Simulation summary

We ran r2SCAN+rVV10 with HSE06 band edges on the Ba4As2O(001)/AlP(110) heterojunction and found that its valence band discontinuity ΔEv (positive if higher in Ba4As2O) is 1.33 eV and its conduction band discontinuity ΔEc (positive if higher in Ba4As2O) is 0.20 eV.
We ran r2SCAN+rVV10 with HSE06 band edges on the ferroelectric orthorhombic HfO2(110)/GaAsO4(01-12) heterojunction and found that its valence band discontinuity ΔEv (positive if higher in HfO2) is 1.66 eV and its conduction band discontinuity ΔEc (positive if higher in HfO2) is 2.39 eV.
When P63/mmc BaAgP(10-10) on Fm-3m BaO(100) is calculated with r2SCAN+rVV10 with HSE06 band edges, the valence band discontinuity ΔEv (positive if higher in BaAgP) is 2.07 eV and the conduction band discontinuity ΔEc (positive if higher in BaAgP) is -0.42 eV.
We ran r2SCAN+rVV10 on the CuCl(110)/ZnSiAs2(110) heterojunction (remark: this method missed its lab check) and found that its valence band discontinuity ΔEv (positive if higher in CuCl) is 0.19 eV and its conduction band discontinuity ΔEc (positive if higher in CuCl) is -0.25 eV.
We ran r2SCAN+rVV10 on the AlSb(100)/ZnSnSb2(100) heterojunction, coincidence cell 3 (remark: not checked against measurements) and found that its valence band discontinuity ΔEv (positive if higher in AlSb) is -0.56 eV and its conduction band discontinuity ΔEc (positive if higher in AlSb) is 0.64 eV.
When the LiOH(001)/Si(100) heterojunction is calculated with r2SCAN+rVV10 with HSE06 band edges, the valence band discontinuity ΔEv (positive if higher in LiOH) is -1.41 eV and the conduction band discontinuity ΔEc (positive if higher in LiOH) is 3.66 eV.
We ran r2SCAN+rVV10 with HSE06 band edges on the InGaO3(0001)/K3Sb(0001) heterojunction and found that its valence band discontinuity ΔEv (positive if higher in InGaO3) is -3.44 eV and its conduction band discontinuity ΔEc (positive if higher in InGaO3) is -1.01 eV.
When the In2S3(001)/MgS(100) heterojunction is calculated with r2SCAN+rVV10 with HSE06 band edges, the valence band discontinuity ΔEv (positive if higher in In2S3) is -0.19 eV and the conduction band discontinuity ΔEc (positive if higher in In2S3) is -2.09 eV.